First-principles data

HfSn2PtS8 (C2/m) | DFT-LDA | theoretical direct band gap: 0.634 eV
P2Se3 (P-3m1) | HSE06+D3(BJ) | theoretical direct band gap: 0.635 eV
Ba4Te3Se (Pm-3m) | HSE12 | theoretical direct band gap: 2.659 eV
In2GaAl2As5 (I-4m2) | GW (G₀W₀@HSE06) | theoretical direct band gap: 1.635 eV
YTlSSe (P-6m2), -2.4% uniaxial strain along [0001] | DFT (PBEsol) | theoretical direct band gap: 2.030 eV
Ga2SeS (P3m1), +1% uniaxial strain along [1-100] | rVV10 | theoretical direct band gap: 0.600 eV
Al3P2Sb (I-4m2), -1% uniaxial strain along [001] | QSGW | theoretical direct band gap: 2.244 eV
La2Br4ICl (Amm2) | DD-RSH-CAM+SOC | theoretical direct band gap: 4.205 eV
SnBi4S7 (P-3m1) | HISS+SOC | theoretical direct band gap: 0.619 eV
AgAlSe2 (P-4m2), -1.5% biaxial strain in the (001) plane | DFT (PBEsol) | theoretical direct band gap: 0.728 eV; vs experiment: unstrained AgAlSe2 (chalcopyrite, I-42d): band gap = 2.55 eV
Sr2AuAs (R-3m) | HSE06 hybrid DFT | theoretical direct band gap: 0.905 eV
CaMg2PAs (P3m1) | DD-r²SCANH | theoretical direct band gap: 3.224 eV
Li2CdSiSe4 (I-42m) | HSE06 hybrid DFT | theoretical direct band gap: 2.961 eV | mh* (harmonic average over directions): 1.208 mₑ
PbGe8Si3 (P3m1), +1.5% shear strain between [1-100] and [11-20] | HISS | theoretical direct band gap: 0.151 eV
SrPbLaTaO6 (Cm) | HSE06 hybrid DFT | theoretical direct band gap: 4.751 eV
AlSbO4 (Cmmm) | DFT-LDA | theoretical direct band gap: 1.911 eV